Calculated properties

Task: estimate the r2SCAN+D3(BJ) result for MgAl2Se4 [R-3m].
Answer: heat of formation -1.1 eV/atom

Q: What does r2SCAN+rVV10 give for a (311) slab of L12 GaFe3 [Pm-3m, no. 221] (6.5 Å film)?
A: The density of electronic states g(E) within roughly 0.2 eV on either side of the Fermi level is 0.657 states/eV per atom, the near-E_F spin polarization is -43.76 % and the largest local spin magnetic moment μ_spin is 3.011 Bohr magnetons.

Q: What does DFT-r2SCAN give for a (10-10) slab of hexagonal Zn6AuPd2 [P-62m, no. 189] (19.1 Å film)?
A: The workfunction is 4.6 eV.

Task: estimate the PET-OMAD-S (machine-learned potential) result for a neutral V vacancy (next to 4 V and 4 W) in V3W [Fm-3m] (32-atom cell, W-rich).
Answer: ΔE_f 2.9 eV

Task: estimate the HISS result for a (100) slab of tetragonal Cu3Ag2 [P4/mmm, no. 123] (9.7 Å film).
Answer: theoretical energy band gap 0.0 eV

Q: What does DFT-HSE06 give for cubic NiCdRbCsF6 [F-43m, no. 216] (remark: not the ground state)?
A: The ρ is 5.237 g/cm³, the mean distance to the closest neighbouring atom is 2.268 angstrom, the cell length a is 8.611 angstrom, the mean separation ⟨d⟩ between rubidium and its 12 closest neighbors is 3.046 angstrom and the mean separation ⟨d⟩ between cesium and its 12 closest neighbors is 3.046 angstrom.

Q: What does r2SCAN+D4 give for Ga_Mg^× in rhombohedral ordered Mg0.5Zn0.5Ga2O4 [R3m, no. 160] (56-atom cell)?
A: The theoretical widest band gap in the vicinity of the Fermi level is 2.807 eV and the theoretical HOMO-LUMO gap is 0.000 eV.
Experiment gives undoped Mg0.5Zn0.5Ga2O4 (alloy, spinel, Fd-3m) an optical gap of 4.75 eV (single crystal, 298 K, direct, from α² extrapolation, optical absorption).

Q: What does r2SCAN+SOC give for Al substituting for Si in Ti3Si [Cmcm] (1 in 8) (remark: doubtful: it includes the strain energy of another functional's geometry)?
A: The ΔE_sub is 0.8 eV.

Q: What does DFT-HSE06 give for a (11-20) slab of trigonal GaCu2Ni3 [P-3m1, no. 164] (7.9 Å film)?
A: The theoretical energy band gap is 0.0 eV.

Q: What does DFT-PBEsol give for a slab cut parallel to the (100) plane of ScGeO (about 7 Å thick (on the ordered crystal's own axes))?
A: The workfunction is 4.0 eV.

Q: What does DFT-PBEsol give for triclinic PtCoMnV [P-1, no. 2] (remark: doubtful)?
A: The longitudinal sound speed in the polycrystalline material is 6.025 km/s, the transverse elastic wave velocity in the polycrystal is 3.564 km/s and the elastic-constant Debye temperature T_D is 511.6 K.

Q: What does MS0 give for a (010) slab of orthorhombic SnAu2BaS4 [I222, no. 23] (7.7 Å film)?
A: The ionization potential (IP) is 6.2 eV.